Calculated properties

Calculations on Cs4 Ni3 O7 [C2/m] with r2SCAN+U yield a formation energy of -1.2 eV per atom.
With G0W0 from r2SCAN, with spin-orbit coupling where it matters, averaged at 300 K, over all directions, we obtain for TiSn5O12 [Pc] (start: r²SCAN, carriers: electrons) a mean electron mass by G0W0 of 0.33 mₑ.
With r2SCAN+rVV10, we obtain for Au1 Cu1 Se3 Si1 [Cc] a theoretical band gap of 1.7 eV.
Calculations on Ca4 In1 O5 [I4/m] with DFT (r2SCAN) yield a shear modulus of 66 GPa and a Young's modulus of 167 GPa.
Calculations on Ga1 Li1 Pd2 [I4/mmm] with DFT (r2SCAN) yield an energy above competing phases of -63 meV/atom and a states at Fermi level of 0.22 per eV per atom.
Calculations on a (1 1 1)-oriented S1 Zr9 surface [Fddd] with DFT (r2SCAN) yield a surface energy of 1.6 J/m².
Calculations on Al1 F1 O5 Se2 [P2/c] with r2SCAN+D4 yield a density of 3.81 g/cm³ and an energy above competing phases of 20 meV/atom.
Calculations on F6 Fe1 Ni2 [P2$_1$/c] with Boltzmann equation in r2SCAN+U (remark: without scattering by spins) yield a ratio of the best direction's lattice thermal conductivity to the worst's at 300 K by the Boltzmann equation in r2SCAN+U of 1.48, a lattice thermal conductivity in its worst direction at 300 K by the Boltzmann equation in r2SCAN+U of 8.98 W/(m K) and a mean lattice thermal conductivity in r2SCAN+U at 300 K of 10.5 W/(m K).
Calculations on LiBaAlV2Si3O12 [P21] (temperature: 300) with r2SCAN+U yield a share of the heat-carrying phonons' scattering that is by four-phonon collisions at 300 K by the Boltzmann equation in r2SCAN+U of 15.9 % and a free path beyond which half of the heat is carried at 300 K by the Boltzmann equation in r2SCAN+U of 3.8 nm.
With DFT (PBEsol), we obtain for a (1 1 2)-oriented Cd4 Na1 O4 surface [I4/m] a work function of 3.3 eV.
With DFT (r2SCAN), we obtain for ErNiZnSi2 [I-4m2] a density of 7.51 g/cm³, an energy above competing phases of 29 meV/atom and a states at Fermi level of 0.21 per eV per atom.
Calculations on Bi2 Mg1 S4 Se1 Sn1 [P3m1] with DFT (r2SCAN) yield a net magnetic moment of 0.0 μB per atom.
With DFT (r2SCAN), we obtain for the (101) surface of Nb2V2C3 [C2/m] a surface energy of 2.3 J/m².
With DFT (r2SCAN), we obtain for ordered FeGa$_{0.25}$Al$_{0.75}$ [Pmmm] a formation energy of -0.2 eV per atom.
With Boltzmann equation in PET-MAD, on a structure that the potential relaxed and DFT didn't, we obtain for Ba1 Cu6 O4 [Pnc2] (temperature: 300) a mean lattice thermal conductivity at 300 K by the Boltzmann equation in a learned potential of 0.68 W/(m K), a lattice thermal conductivity in its best direction at 300 K by the Boltzmann equation in a learned potential of 0.70 W/(m K), a lattice thermal conductivity in its worst direction at 300 K by the Boltzmann equation in a learned potential of 0.66 W/(m K), a ratio of the best direction's lattice thermal conductivity to the worst's at 300 K by the Boltzmann equation in a learned potential of 1.06, a mean lattice thermal conductivity with one isotope of each element at 300 K by the Boltzmann equation in a learned potential of 0.68 W/(m K) and a mean width of the phonons, as a share of their frequency, at 300 K by the Boltzmann equation in a learned potential of 3.98 %.
Calculations on Cl4 Cs1 K1 Mg1 [Pnma] with DFT (r2SCAN) yield a net magnetic moment of 0.0 μB per atom.
Calculations on K1 Sc2 Te3 [P$\bar{3}$m1] with r2SCAN+rVV10 yield a shear modulus of 26 GPa and a Young's modulus of 65 GPa.
Calculations on F1 Li4 O4 V1 [Cc] with DFT (r2SCAN) yield an electronic permittivity by r2SCAN of 2.72.
With r2SCAN, with independent particles, we obtain for Hf2 Pt3 Ti1 Zn3 [Cmcm] a film's extinction coefficient k at 193 nm of 2.38, a film's refractive index n at 193 nm of 1.86 and a thickness for an optical density of 3 at 193 nm of 45 nm.
With DFT (r2SCAN), we obtain for a (0 1 $\bar{1}$)-oriented Ba1 Ga2 La2 O8 Pb1 surface [P$\bar{1}$] a surface energy of 0.7 J/m².
With DFT (r2SCAN), we obtain for B1 Co1 Ru2 [Pnma] a net magnetic moment of 0.0 μB per atom.
Calculations on O6 P2 S1 Zr1 [I$\bar{4}$2d] with r2SCAN+rVV10 yield a net magnetic moment of 0.0 μB per atom.
Calculations on C6 F1 K2 [P$\bar{3}$m1] with DFT (r2SCAN) yield a volume of 14 Å³ per atom.
With r2SCAN+rVV10, we obtain for Mo2 S2 Se4 Si1 [P$\bar{3}$m1] (temperature: 300) a lattice thermal conductivity along c at 300 K by the Boltzmann equation in r2SCAN of 1.10 W/(m K).